Ca2Pt7GaSi3 (I-4m2) was studied in r2SCAN meta-GGA, where its lightness (L*) equals 81, its a* coordinate in CIELAB color space equals 0.00, its b* value equals 4 and its chroma C* equals 4.
Within r2SCAN+rVV10, C3H10CdCl3N (Pnma) is found to have an EFG Vzz (N) of -2.09 ×10²¹ V/m², a ηQ(N) of 0.04, an absolute value of eQV_zz/h at the nitrogen nucleus of 1.03 MHz, a highest-frequency N NQR line of 0.783 MHz, an EFG Vzz (Cd) of -2.82 ×10²¹ V/m² and a ηQ(Cd) of 0.60.
Within r2SCAN+rVV10, RbK3Zn4Br12 (R32) is found to have a Rb 4p PDOS per atom integrated over occupied states of 6.0, an occupied Rb 4p band centre relative to the VBM of -9.13 eV, a K 3p PDOS per atom integrated over occupied states of 6.0, an occupied K 3p band centre relative to the VBM of -11.56 eV, a Zn 3d PDOS per atom integrated over occupied states of 10 and an occupied Zn 3d band centre relative to the VBM of -5.32 eV.
Within r2SCAN meta-GGA, ZrCuZnSn (Pmmm) is found to have an elastic shear modulus of 64.5 GPa, a modulus of elasticity of 162 GPa, a transverse contraction ratio of 0.26, a density of 8.02 g cm⁻³, an incompressibility K of 112 GPa and a universal anisotropy index A^U of 0.18.
Within r2SCAN+rVV10, Cs2HBr (R3m) is found to have a ΔE(VB1–VB2) of 1.40 eV.
Rb4NaCr3Br12 (Im-3m) was studied in r2SCAN+U+rVV10, where its volume per atom equals 29.5 Å³/atom.
Within r2SCAN meta-GGA, MgIr3Al2 (P4/mmm) is found to have an absolute value of eQV_zz/h at the aluminum nucleus of 0.520 MHz and a highest-frequency Al NQR line of 0.156 MHz.
Ca2Pt4Al3 (Cmce) was studied in r2SCAN meta-GGA, where its EFG Vzz (Ca) equals 0.92 ×10²¹ V/m², its ηQ(Ca) equals 0.44, its absolute value of eQV_zz/h at the calcium nucleus equals 0.903 MHz and its highest-frequency Ca NQR line equals 0.190 MHz.
Within r2SCAN+U, YCr2O6 (P-31m) is found to have a mean Y Bader volume of 12.7 Å^3, a mean Cr Bader volume of 6.4 Å^3 and a mean O Bader volume of 12.7 Å^3.
TlInBr3 (P2_1/c) was studied in r2SCAN+rVV10, where its mean Tl Bader volume equals 32.8 Å^3, its mean In Bader volume equals 23.0 Å^3 and its mean Br Bader volume equals 39.5 Å^3.
C7H10FN3O3S (P-1) was studied in r2SCAN+rVV10, where its volume per atom equals 9.6 Å³/atom.
LaFe2P2 (I4/mmm) was studied in r2SCAN meta-GGA, where its K0 equals 96 GPa.
Within r2SCAN meta-GGA, Sc6FeIn2 (P-62m) is found to have an unscreened Drude plasma frequency ħω_p of 2.51 eV, a lowest principal unscreened plasma frequency of 1.35 eV, an energy of the lowest-lying plasmon of 13.14 eV, a solar absorptance αs (opaque) of 48 %, a visible light transmission (VLT) through a 10 nm film of 35 % and a width of the hyperbolic frequency range of 0.00 eV.
ScRhAgAu (Pmmm) was studied in r2SCAN meta-GGA, where its elastic shear modulus equals 63.7 GPa, its modulus of elasticity equals 167 GPa, its transverse contraction ratio equals 0.31, its density equals 11.4 g cm⁻³, its incompressibility K equals 150 GPa and its universal anisotropy index A^U equals 0.32.
Within r2SCAN+rVV10 shifted to the HSE06 gap, KAuI2 (R-3m) is found to have a photon energy at which the direct absorption coefficient reaches 1 μm⁻¹ of 4.57 eV, a calculated optical absorption onset relative to Eg of 0.52 eV, a photon energy at which the direct absorption coefficient reaches 10 μm⁻¹ of 5.05 eV, a direct absorption coefficient at 589 nm of 0.00 per μm and a photovoltaic efficiency limit of a 0.5 μm film from direct optical transitions of 0.0 %.
Within r2SCAN meta-GGA, Y8PtAs3Se4 (R-3m) (remark: metallic, and in good metals electrons carry most of the heat) is found to have a Pugh ratio (K/G) of 1.79, a longitudinal wave velocity of 4.61 km s⁻¹, a shear sound velocity of 2.61 km s⁻¹, an average speed of sound of 2.90 km s⁻¹, a Debye temperature θD of 298 K and a κph,min of 0.65 W/(m·K).
Sr2RhPdBi4 (Amm2) was studied in r2SCAN+rVV10, where its E_form equals -0.60 eV per atom.
Within r2SCAN meta-GGA, Sr3CuAg3 (C2/m) is found to have a mean Sr Bader volume of 22.4 Å^3, a mean Cu Bader volume of 24.6 Å^3 and a mean Ag Bader volume of 36.0 Å^3.
Within r2SCAN+rVV10 shifted to the HSE06 gap, C9H9BrN2O4 (P-1) is found to have a n∞ of 1.76, a high-frequency dielectric constant of 3.10, a refractive index at 589 nm of 1.81, a zero-frequency electronic birefringence Δn(0) of 0.500, a Δn(589 nm) of 0.565 and an Abbe no. of 19.
Within r2SCAN meta-GGA, SrCdAsH (P6_3mc) is found to have a Cd 4d PDOS per atom integrated over occupied states of 10, an occupied Cd 4d band centre relative to the VBM of -8.46 eV, an As 4s PDOS per atom integrated over occupied states of 1.8, an occupied As 4s band centre relative to the VBM of -10.07 eV, an As 4p PDOS per atom integrated over occupied states of 4.8 and an occupied As 4p band centre relative to the VBM of -1.60 eV.
Within r2SCAN meta-GGA, Fe2IrSi (P4mm) is found to have a width of the hyperbolic frequency range of 0.00 eV and a mean interband ε″ (800–2500 nm) of 29.
Within HSE06 hybrid DFT, BaMnO2Se (Cmcm) is found to have a calculated minimum direct band gap of 1.30 eV.
Within r2SCAN meta-GGA, Ti3SnO (Pm-3m) is found to have a reflectance dip wavelength of 440 nm and a R at the reflectance dip of 40 %.
Cr2FeIr (Pmmm) was studied in r2SCAN meta-GGA, where its saturation magnetisation μ_0M_s equals 0.69 T and its P(EF) equals 9 %.